r2SCAN + SOC gives Fe5Pt in #123 a bound on the energy product of 1027 kJ/m³.